DFT results

Q: What does r²SCAN give for hexagonal MgBeBN (space group No. 194)?
A: The ΔEf is -0.79 eV/atom.

Task: estimate the HSE result for monoclinic AgIr3S6 (space group No. 12).
Answer: calculated minimum direct band gap 1.80 eV, calculated electronic band gap Eg with SOC included 1.71 eV, density ρ 7.60 g/cm^3 and energy above the convex hull of competing phases 29 meV/atom

Task: estimate the Boltzmann equation in PET-OMat, on a structure that the potential relaxed and DFT didn't result for cubic ZnNi3O4 (space group No. 221) (temperature: 300).
Answer: MLIP-BTE ⟨κ_lat⟩ at room temperature 23.10 W/m·K, maximum directional lattice thermal conductivity κ_lat at room temperature (BTE with MLIP force constants) 23.10 W/m·K, κL along the lowest-κ direction at room temperature (MLIP, BTE) 23.10 W/m·K, max-to-min anisotropy ratio of the phonon thermal conductivity at room temperature from BTE calculations with a machine-learned force field 1.00, isotopically pure mean κL at room temperature (MLIP, BTE) 23.46 W/m·K and mean relative phonon linewidth at room temperature (BTE, machine-learning potential) 3.20 %

Task: estimate the r2SCAN+rVV10 result for tetragonal Y3Pd7Au2 (space group No. 123).
Answer: ΔEf -0.90 eV/atom

Q: What does r²SCAN give for tetragonal WTc (space group No. 131)?
A: The net magnetization is 0.00 μB per atom.

Q: What does a learned potential, quasi-harmonic to first order, on a structure that the potential relaxed and DFT didn't give for tetragonal MgAl6SnSb8 (space group No. 111)?
A: The direction-averaged linear CTE at room temperature (MLIP) is 4.2 ppm/°C, the linear thermal expansivity α averaged over 300–1000 K with a machine-learned force field is 4.8 ppm/°C, the average Grüneisen parameter at room temperature from a machine-learning potential is 0.54, the (∂P/∂T)_V at room temperature from a machine-learned interatomic potential is 0.69 MPa/K, the lattice thermal expansion coefficient (1/a)(da/dT) at room temperature with an ML potential is 4.3 ppm/°C and the b-axis CTE at room temperature (ML potential) is 4.3 ppm/°C.

Task: estimate the r²SCAN result for monoclinic Ho8Bi3O8Te (space group No. 12).
Answer: optical transmission window width above the lowest-energy plasmon 1.00 eV, width of the energy window where the principal components of Re ε differ in sign 1.57 eV, chroma C* 10, L* colour parameter 58, a* value 6 and CIELAB yellow-blue coordinate b* 8

Task: estimate the strained cells' stresses (r2SCAN+rVV10) result for tetragonal Na2MgSi (space group No. 129).
Answer: P-wave modulus (AMSET input) 66 GPa